compound & symmetry & case & theory & remark & result \\
\hline
gas-phase DI channel e⁻ + BBrI$_2$ → 2e⁻ + BBrI⁺ + I & - & - & PBE0-D3(BJ)//ωB97X-D3(BJ) & not checked against measurements & thermochemical threshold energy at 0 K 10.39 eV \\
reaction Mo(acac)3(g) + 27/10 SiH4(g) → Mo(s) + 27/10 SiH3OC(CH3)(CHC(CH3)(O))(g) + 3/10 CO2(g) + 6/5 CH4(g) & - & acac: acetylacetonate & r2SCAN+rVV10//rev-vdW-DF2 & this method missed its lab check, putting depositions too far uphill & electronic reaction energy -0.70 eV; reaction free energy with each gas at 1 bar (200 °C) -1.09 eV; reaction free energy with each gas at 1 bar (300 °C) -1.22 eV; reaction free energy with each gas at 1 bar (400 °C) -1.34 eV \\
the gas-phase dissociative ionization e⁻ + WFCl3 → WCl3⁺ + F + 2 e⁻ & - & - & B2GP-PLYP-D3(BJ)//ωB97X-D3(BJ) & not checked against measurements; a ground state's spin is unsure & thermochemical threshold energy at 0 K 13.24 eV \\
gaseous YH2(OH) & - & name: dihydrido(hydroxo)yttrium & ωB97M-V without VV10//ωB97X-D3(BJ) & - & dipole moment 2.34 D \\
a free-standing (111) film of 5 cation layers cut from polar orthorhombic (Pca21) HfO2 & - & polar axis c, at +3% biaxial strain, with 1 × (OH⁻ added on the positive face and H⁺ added on the negative face) per 48 Å² cell & r2SCAN+rVV10 & not checked against measurements; sensitive to the arrangement of H; the k-mesh can miss a band edge & electron affinity (from the bulk band edge, polarization's positive face) 2.28 eV; electron affinity (from the bulk band edge, polarization's negative face) 1.41 eV \\
reaction CF$_3$COOH(g) + e⁻ → CF$_2$C(O)OH⁻(g) + F(g) & - & parent molecule: trifluoroacetic acid & r2SCAN-D4//ωB97X-D3(BJ) & not checked against measurements & thermochemical threshold energy at 0 K 3.30 eV \\
splitting of a free MoOF$_4$ molecule into neutral MoOF$_3$ and F fragments & - & - & B2GP-PLYP-D3(BJ)//ωB97X-D3(BJ) & not checked against measurements & bond dissociation energy at 0 K 4.45 eV \\
one H2 molecule on free-standing pristine graphene & - & - & RPBE-D3(0) on r2SCAN+rVV10 geometries & r2SCAN+rVV10 missed its lab check on the few such cases measured & adsorption energy (in its physisorption well, negative if bound) -0.064 eV \\
bare Rh(111) & - & reaction SiH2Cl2 → SiH2Cl* + Cl* (dissociative adsorption), 0.99 nm² cell & r2SCAN+rVV10 & r2SCAN+rVV10's magnetism here may be an artefact & zero-point correction to the adsorption energy before reaction -0.01 eV \\
gaseous SiCl2F2 & - & - & PBE0-D3(BJ) & - & Si-F distance 1.57 Å; Si-Cl distance 2.01 Å \\
amorphous indium zinc oxide (In:Zn = 1:3 in atomic ratio) with interstitial hydrogen & - & averaged over O sites coordinated by 3 Zn & r2SCAN meta-GGA & a learned potential made the glass; not checked against measurements & energy relative to the average O site (charge +1) -0.36 eV \\
HfO$_2$:Sr (Pca2₁, 3.12% cation-site substitution, 1.56% of O sites vacant for charge balance) & - & (111) layer strained biaxially by -2%, random alloy modelled by a single Hf$_{31}$SrO$_{63}$ SQS, no domain walls, long axis as 1 and polarization direction as 3, fluorite taken as the nonpolar reference & DFT-LDA & not checked against measurements & elastic constant C11 445 GPa; elastic constant C22 399 GPa; elastic constant C33 377 GPa; elastic constant C23 136 GPa; elastic constant C13 148 GPa; elastic constant C12 187 GPa \\
HCl adsorbed on the hydroxylated (10$\bar{1}$0) surface of wurtzite ZnO carrying 3.0 terminal OH, 3.0 bridging OH and 3.0 H$_2$O per nm² & - & not dissociated, surface concentration 0.75E14 cm-2 & ωB97M-V//r2SCAN+rVV10 & not checked against measurements; at best metastable, as a reacted form is lower in r2SCAN+rVV10 & adsorption energy (negative if bound) -0.37 eV \\
gaseous HfCl3(OEt) & - & name: trichloro(ethoxo)hafnium & r2SCAN-D4//ωB97X-D3(BJ) & not checked against measurements & vertical ionization energy 10.29 eV; adiabatic ionization energy 10.01 eV; adiabatic electron affinity 0.61 eV; anion vertical detachment energy 2.04 eV \\
the aqueous equilibrium [FeF(H2O)5]⁺ ⇌ [FeF(OH)(H2O)4] + H⁺ & - & - & r2SCAN-D4/SMD//B3LYP-D4 with 12 explicit outer waters & the same calculation in ωB97M-V/SMD missed its lab check; the method's mean absolute error on like measurements is 2.6 log units & pKa at 25 °C 7.5 \\
Ni substituting for Ti at the (011) twin boundary in C54 TiSi2 & - & 0.88 solute atoms per nm², with a the shortest axis and c the longest & r2SCAN + Landauer transport & this method missed its lab check on pure metals' clean boundaries; may not be converged & specific resistance added to the clean boundary's 0.424 fΩ m²; specific resistance 1.25 fΩ m²; mean electron reflection probability 43.3 %; Landauer conductance per area 0.3467 ×10¹⁵ S/m² \\
wurtzite GaN & P6$_3$mc & F–H defect pair (F$_\text{i}$–H$_\text{i}$), charge 0, Cs symmetry, local vibrational mode: the highest of 8, mainly a stretch of N-H & r2SCAN meta-GGA & - & share of the mode's kinetic energy (on the defect's H) 0.94; share of the mode's kinetic energy (on an N 1.01 Å from the defect's H) 0.06; angle of the motion from the c axis (for the defect's H) 5 degrees \\
neutral Ne atom interacting with a neutral Ni atom in vacuum & - & lowest electronic state found, relative to the separated-atom limit & scalar-relativistic r2SCAN & not checked against measurements & interaction energy (0.45 Å apart) 745.3 eV; interaction energy (0.5 Å apart) 536.3 eV; interaction energy (0.6 Å apart) 297.7 eV; interaction energy (0.7 Å apart) 177.4 eV; interaction energy (0.8 Å apart) 109.4 eV; interaction energy (0.9 Å apart) 67.13 eV \\
CsCl-type OsSi & - & geometry optimized at the r²SCAN level & HSE06 hybrid DFT & - & mean Fermi velocity 13.7 ×10⁵ m/s \\
gas-phase reaction PMe2(tBu) → PMe2 + tBu & - & - & a collision-limit estimate on CCSD(T)//PBE0-D3(BJ) & not checked against measurements & log10 of an upper bound on the high-pressure rate constant in s⁻¹ (200 °C) -10.5; log10 of an upper bound on the high-pressure rate constant in s⁻¹ (300 °C) -5.1; log10 of an upper bound on the high-pressure rate constant in s⁻¹ (400 °C) -1.4 \\
α-AlF$_3$ & R$\bar{3}$c & Ru at an interstitial site (Ru$_\text{i}$) & DD-RSH-CAM & a lower state may be missing; the guest may have taken a host atom's site; this method missed its lab check on levels & zero phonon line (electron capture at charge +3) 9.34 eV; relaxation energy (electron capture at charge +3) 1.87 eV; emission peak if radiative (electron capture at charge +3) 7.48 eV; emission width at 300 K (electron capture at charge +3) 0.83 eV \\
B31 NiSi & - & vacancy-mediated B diffusion on the Si sublattice, path: the lowest for long-range travel along one line & RPBE & not checked against measurements & migration barrier 0.77 eV \\
HfO$_2$:Nd (Pca2₁, 6.25% cation-site substitution, 1.56% of O sites vacant for charge balance) & - & unstressed, one Hf$_{30}$Nd$_2$O$_{63}$ SQS, uniform polarization inversion, SA-type oxygen displacement across the cation planes, Pbcm structure on the path & r2SCAN meta-GGA & the same calculation in r2SCAN+rVV10 missed its lab check; real films switch at far lower fields & intrinsic coercive field from the path's steepest slope (forward) 18.8 MV/cm; intrinsic coercive field from the path's steepest slope (backward) 18.5 MV/cm \\
substitutional iridium on an ruthenium site in a-Ru$_{50}$Ti$_{50}$ & - & site-averaged & PBEsol on r2SCAN geometries & the same calculation in r2SCAN missed its lab check; a learned potential made the glass; sites were chosen for an easy hop of the host's atom & activation energy of the vacancy hop relative to Ru's own (barrier difference less binding) -0.16 eV \\
Si-terminated PtSi(011) with one Pt atom 4.0 Å below the surface replaced by Al & - & indexed with b < a < c & rev-vdW-DF2 & - & height of Al above the clean surface's top atoms -3.77 Å; displacement of Al from the lattice site 0.25 Å; distance from Al to the nearest Si 2.53 Å; distance from Al to the nearest Pt 2.64 Å; Bader charge of Al 1.95 e; largest displacement of a host atom 0.19 Å \\
gas-phase dissociative electron attachment e⁻ + MeSO3H → CH3SO2 + OH⁻ & - & parent molecule: methanesulfonic acid & PBE0-D3(BJ)//ωB97X-D3(BJ) & not checked against measurements & thermochemical threshold energy at 0 K 2.05 eV \\
gas-phase reaction Mo(OMe)6 → MoH(OMe)5 + HCHO & - & - & ωB97M-V//PBE0-D3(BJ) & not checked against measurements & reaction enthalpy at 298 K 164.1 kJ/mol; Gibbs energy of reaction at 298 K and 1 bar 113 kJ/mol; Gibbs energy of reaction at 500 K and 1 bar 78 kJ/mol; Gibbs energy of reaction at 700 K and 1 bar 44 kJ/mol \\
gaseous AgMe & - & name: methylsilver & ωB97X-D3(BJ) & - & zero-point energy 0.951 eV; lowest harmonic wavenumber 484 cm-1; highest harmonic wavenumber 3173 cm-1 \\
Al(hfac)(CH3) adsorbed on Al-terminated θ-CuAl2(001) & - & hfac: hexafluoroacetylacetonate & r2SCAN+rVV10//rev-vdW-DF2 & the same calculation in rev-vdW-DF2 missed its lab check & formation energy (against Al(s), CH4(g), H2O(g), HF(g) and H2(g)) 6.88 eV \\
wet-etch step in which aqueous HF breaks the Ge-O bond of Ge(GeH$_3$)$_3$-OH (a cluster representing germanium) & - & extra explicit H2O: 3, etchant: 1 mol/L, pathway: direct, no adduct & LC-ωPBE-D3(BJ)/SMD//B3LYP-D4 & this method missed its lab check & Gibbs energy of the reactant complex relative to the separated reactants (25 °C) 11.2 kJ/mol; Gibbs energy of the transition state relative to the separated reactants (Ge-F forms, Ge-O breaks and 4 H transfers, 25 °C) 74.4 kJ/mol; Gibbs energy of the product complex relative to the separated reactants (25 °C) 10.8 kJ/mol \\
SiO2 on Si3N4 & - & N atom (bonded to 3 Si at 1.71 to 1.79 Å; 3.1 Å from the defect's centre; 3.9 Å into the amorphous Si3N4 from the interface) at an N vacancy (charge +1; 5.8 Å into the amorphous Si3N4 from the interface) in a stack & HSE06 hybrid DFT & one small model of the interface; atoms move off their sites & intrinsic-atomic-orbital (IAO) charge of N (ground state) -1.12 e \\
neutral Ti atom interacting with a neutral Ga atom in vacuum & - & lowest electronic state found, relative to the separated-atom limit & scalar-relativistic Hartree-Fock & not checked against measurements & interaction energy (1.2 Å apart) 44.89 eV; interaction energy (1.3 Å apart) 30.47 eV; interaction energy (1.4 Å apart) 21.18 eV; interaction energy (1.5 Å apart) 14.84 eV; interaction energy (1.6 Å apart) 10.28 eV; interaction energy (1.8 Å apart) 4.870 eV \\